the reaction chd* → cyclo[CH2CHCHCHCHCH]* + H* on Mo(110) precovered with 8.0 Cl per nm², 1.12 nm² cell, chd: 1,3-cyclohexadiene
functional: r2SCAN+rVV10//rev-vdW-DF2
remark: the same calculation in rev-vdW-DF2 missed its lab check on clean surfaces' barriers; the barrier may be too low, as DFT didn't follow the whole path
activation energy from the adsorbed reactant: 1.30 eV
apparent activation energy relative to the gas-phase reactant: 0.86 eV

elementary step CH$_3$CHC* + * → CH$_2$CHC* + H* on Ir(100)
functional: rev-vdW-DF2
remark: this method missed its lab check
activation energy from the adsorbed reactant: 0.64 eV

surface reaction ZnCl$_2$_ads → ZnCl_ads + Cl_ads on Ru(0001) with 15.7 × 10¹⁴ cm⁻² of preadsorbed Zn, periodic surface cell of 1.02 square nanometres
functional: rev-vdW-DF2
remark: this method missed its lab check on clean surfaces' barriers
activation energy from the adsorbed reactant: 0.03 eV
reverse reaction barrier with respect to separately adsorbed products: 0.17 eV
apparent activation energy relative to the gas-phase reactant: -0.89 eV